Calculated properties

Within r2SCAN+rVV10, single Re atom on suspended graphene with a hexavacancy (one C6 ring missing) whose 6 rim atoms are each saturated with one H (remark: this method missed its lab check) is found to have an energy relative to bulk Re (at the transition state for passing through) of 7.77 eV and an energy relative to an adatom on the pristine sheet (at the transition state for passing through) of -0.03 eV.

Within r2SCAN+rVV10, one Re atom on a free-standing h-BN monolayer with a four-atom vacancy (one N atom plus its three nearest neighbors removed) (remark: this method missed its lab check) is found to have an energy relative to bulk Re (at its deepest site) of -2.25 eV and an energy relative to an adatom on the pristine sheet (at its deepest site) of -9.99 eV.